* MoCu<sub>4</sub>(110) surface [I4/mmm, #139], slab thickness = 5.4 Å: r2SCAN+SOC calculated E<sub>gap</sub> 0.00 eV
* YBi3C6N12 [R3]: CAM-B3LYP calculated E<sub>gap</sub> 5.86 eV
* IrRhCo<sub>2</sub>(100) surface [I-4m2, #119], slab thickness = 5.4 Å: hybrid DFT (HSE06) calculated E<sub>gap</sub> 0.00 eV
* MgPd<sub>2</sub>As(001) surface [Pnma, #62], slab thickness = 11.2 Å: hybrid DFT (HSE06) calculated E<sub>gap</sub> 0.00 eV
* NbTi<sub>2</sub>SiC<sub>4</sub>(11-20) surface [P3m1, #156], slab thickness = 4.9 Å: hybrid DFT (HSE06) calculated E<sub>gap</sub> 0.00 eV
* BaPtGa3 [I4mm], (100) surface, 13.4 Å film: DFT-PBEsol calculated E<sub>gap</sub> 0.00 eV
* Fe<sub>2</sub>Co<sub>2</sub>Ni(100) surface [I4mm, #107], slab thickness = 7.4 Å: hybrid DFT (HSE06) calculated E<sub>gap</sub> 0.00 eV
* LiTiRhPb [F-43m]: DFT-PBEsol calculated E<sub>gap</sub> 1.03 eV
* BaPdIn(010) surface [C2/m, #12], slab thickness = 7.1 Å: hybrid DFT (HSE06) calculated E<sub>gap</sub> 0.00 eV
* BaNiSn [P2<sub>1</sub>3, #198]: DFT-PBEsol calculated E<sub>gap</sub> 0.00 eV
* Ba<sub>2</sub>Cu<sub>2</sub>O<sub>3</sub>(100) surface [C2/m, #12], slab thickness = 6.5 Å: r2SCAN+D4 calculated E<sub>gap</sub> 2.03 eV
* BaSrCuSi2O7 [P21]: r2SCAN0 calculated E<sub>gap</sub> 5.32 eV
* Pd<sub>2</sub>NiTe<sub>4</sub> [C2/m, #12]: hybrid DFT (HSE06) calculated E<sub>gap</sub> 0.00 eV
* AlB<sub>2</sub>As<sub>3</sub>(100) surface [I-4m2, #119], slab thickness = 3.5 Å: hybrid DFT (HSE06) calculated E<sub>gap</sub> 1.38 eV
* TaNiGa(11-20) surface [P-6m2, #187], slab thickness = 6.2 Å: DFT (r2SCAN) calculated E<sub>gap</sub> 0.00 eV
* TiNb3C2N2 [I4/mmm], (100) surface, 6.6 Å film: DFT (r2SCAN) calculated E<sub>gap</sub> 0.00 eV
* Bi<sub>4</sub>Se<sub>3</sub>O<sub>4</sub> [Amm2, #38]: r2SCAN0 calculated E<sub>gap</sub> 2.16 eV
* In3Ga [Pm-3m]: DFT (LDA) calculated E<sub>gap</sub> 0.00 eV
* Mn3IrRhSe8 [Cm]: HISS (remark: not the ground state) calculated E<sub>gap</sub> 0.00 eV
* Mg<sub>6</sub>In<sub>2</sub>N(111) surface [Fm-3m, #225], slab thickness = 15.3 Å: HSEsol calculated E<sub>gap</sub> 0.00 eV
* Cu<sub>3</sub>VS<sub>2</sub>Se<sub>2</sub> [Cmm2, #35]: optB88-vdW calculated E<sub>gap</sub> 0.92 eV
* Sr<sub>2</sub>Ag<sub>2</sub>ZrS<sub>5</sub> [C2/m, #12]: OFR2 calculated E<sub>gap</sub> 0.46 eV
* BaSrRhO<sub>3</sub>(100) surface [C2/m, #12], slab thickness = 19.6 Å: HSE12s calculated E<sub>gap</sub> 0.00 eV
* NbW2Mo3 [Cmmm]: HISS calculated E<sub>gap</sub> 0.00 eV
* La2Rh2Au [Cmmm], (110) surface, 7.6 Å film: hybrid DFT (HSE06) calculated E<sub>gap</sub> 0.00 eV
* K<sub>2</sub>Pd<sub>3</sub>Se<sub>4</sub>(110) surface [Fmmm, #69], slab thickness = 8.2 Å: hybrid DFT (HSE06) calculated E<sub>gap</sub> 0.00 eV
* rutile molybdenum dioxide(110) surface [P4<sub>2</sub>/mnm, #136], slab thickness = 3.5 Å: hybrid DFT (HSE06) calculated E<sub>gap</sub> 0.00 eV
* Sr<sub>2</sub>MgSb<sub>2</sub> [Cmc2<sub>1</sub>, #36]: hybrid DFT (HSE06) calculated E<sub>gap</sub> 1.42 eV
* NiIn<sub>2</sub>(010) surface [Fddd, #70], slab thickness = 7.0 Å: DFT (LDA) calculated E<sub>gap</sub> 0.00 eV
* Cs<sub>2</sub>BaCd<sub>2</sub>Te<sub>4</sub>(010) surface [C2/m, #12], slab thickness = 9.4 Å: HSE12 calculated E<sub>gap</sub> 2.01 eV
* MgHg<sub>2</sub>Zn<sub>2</sub>Se<sub>5</sub> [I-4m2, #119]: HISS calculated E<sub>gap</sub> 1.70 eV
* TiTaAlN [P-6m2], (11-20) surface, 4.5 Å film: hybrid DFT (HSE06) calculated E<sub>gap</sub> 0.00 eV